DFT results

1. PdAuSn8 (C222, orthorhombic), (010) surface, 17.6 Å thick film: PBE computed band gap 0.00 eV
2. cubic KTaO3, neutral tantalum vacancy, calculated in a cell of 40 atoms: LDA net spin moment of the cell 4.985 μB, largest spin moment on one atom 0.475 μB
3. W2MoSi6 (Fmmm), (100) surface, 9.1 Å film: BLYP (remark: doubtful: it includes the strain energy of another functional's geometry) surface energy 1.53 J/m2
4. TaSn2S5Se (Cm), sheet, 1 layer: r2SCAN+rVV10 energy of formation -0.68 eV/atom
5. YSc2N3 (P-3m1, trigonal), neutral hydrogen in an interstitial position, calculated in a cell of 24 atoms: PBEsol largest shift of a host atom 0.100 Å
6. Ru3Pt (Imm2, orthorhombic), (100) surface, 5.4 Å thick film: PBE density of states within about 0.2 eV of the Fermi level 1.535 states/eV per atom
7. Sn3SSeTe (P3m1, trigonal), (11-20) surface, 4.2 Å thick film: r2SCAN electron affinity 3.60 eV
8. RuO2 (P4_2/mnm, tetragonal), (001) surface, 6.2 Å thick film: r2SCAN work function 4.47 eV; vs measured: RuO2 (tetragonal, P42/mnm): work function 5.2 eV
9. TiO2 (I4/mmm, tetragonal), indium dopant on a titanium site, dopant: In, 12.5%: LDA (remark: doubtful: the moment doesn't fit the electron count, so bands are partly filled on this k-mesh) net spin moment of the cell 0.896 μB, largest spin moment on one atom 0.120 μB
10. Ta2VCo6Ni3 (R3m, rhombohedral): r2SCAN (remark: doubtful) density 11.26 g/cm³, mean distance to the nearest neighbour 2.459 Å, lattice constant a 5.091 Å, lattice constant c 18.57 Å, mean distance from V to its 12 nearest neighbours 2.540 Å, mean distance from Ta to its 12 nearest neighbours 2.562 Å
11. RhSb3 (Im-3, cubic), (110) surface, 3.3 Å thick film: LDA work function 4.72 eV
12. Fe4CoNi2 (R-3m, rhombohedral): PBE lattice constant a 4.035 Å, lattice constant c 17.18 Å, density 8.222 g/cm³, mean distance to the nearest neighbour 2.426 Å, shortest distance between two atoms 2.410 Å